Computed values

Q: What does r2SCAN with HSE06 band edges give for the V(Cd) defect in TlCd(NO₂)₃ in R3, no. 146 (assuming phase equilibrium with the bulk decomposition products) (remark: further charges may be stable)?
A: The defect formation energy E^f for a mid-gap Fermi level is 1.55 eV.